First-principles data

crystal, space group, method, result
tetragonal calcium rhodium iridium antimonide (Ca2Rh3IrSb4), P-4m2, DFT-r2SCAN, Ir atomic magnetic moment μ(Ir) 0.08 μ_B
monoclinic intermetallic NiRu2, C2/c, DFT-r2SCAN, Ni atomic magnetic moment μ(Ni) 0.15 μ_B; Ru atomic magnetic moment μ(Ru) 0.04 μ_B
SrMnCuAs2, I-4m2, DFT-r2SCAN, Sr atomic magnetic moment μ(Sr) 0.04 μ_B; Mn atomic magnetic moment μ(Mn) 3.80 μ_B; As atomic magnetic moment μ(As) -0.08 μ_B
hexagonal intermetallic Zr3Ti2Ga3, P63/mcm, DFT-r2SCAN, Zr atomic magnetic moment μ(Zr) 0.05 μ_B; Ti atomic magnetic moment μ(Ti) 0.59 μ_B
CaEuPBr, R3m, r2SCAN+rVV10, Eu atomic magnetic moment μ(Eu) 6.81 μ_B; P atomic magnetic moment μ(P) -0.06 μ_B
monoclinic rubidium silver uranium sulfide (Rb2Ag2US4), C2/m, r2SCAN+rVV10, U atomic magnetic moment μ(U) 1.95 μ_B
SrScGe, P4/nmm, DFT-r2SCAN, Sr atomic magnetic moment μ(Sr) 0.08 μ_B; Sc atomic magnetic moment μ(Sc) 0.47 μ_B; Ge atomic magnetic moment μ(Ge) -0.05 μ_B
monoclinic chromium vanadium telluride (CrVTe4), C2/m, r2SCAN+rVV10, Cr atomic magnetic moment μ(Cr) 2.97 μ_B; V atomic magnetic moment μ(V) 1.62 μ_B
Ba3RhPd, P21/m, DFT-r2SCAN, Rh atomic magnetic moment μ(Rh) 0.31 μ_B
Ti2CuAl3, R-3m, DFT-r2SCAN, Ti atomic magnetic moment μ(Ti) 0.73 μ_B
monoclinic cesium rubidium neptunium bromide (CsRb2NpBr6), P21/c, r2SCAN+U, Np atomic magnetic moment μ(Np) 3.78 μ_B
cubic intermetallic NbFe4Ir, F-43m, DFT-r2SCAN, Nb atomic magnetic moment μ(Nb) -0.62 μ_B; Fe atomic magnetic moment μ(Fe) 2.65 μ_B; Ir atomic magnetic moment μ(Ir) 0.64 μ_B
Ti2W, I4/mmm, DFT-r2SCAN, Ti atomic magnetic moment μ(Ti) 0.40 μ_B; W atomic magnetic moment μ(W) -0.12 μ_B
rhombohedral C12H25Cl3CuN4, R3, r2SCAN+rVV10, Cu atomic magnetic moment μ(Cu) 0.60 μ_B; Cl atomic magnetic moment μ(Cl) 0.04 μ_B
BaAgNpSe3, Cmcm, r2SCAN+rVV10, Np atomic magnetic moment μ(Np) 3.75 μ_B
monoclinic potassium silver plutonium bromide (K3Ag2PuBr9), C2/m, r2SCAN+U, Ag atomic magnetic moment μ(Ag) -0.11 μ_B; Pu atomic magnetic moment μ(Pu) 4.49 μ_B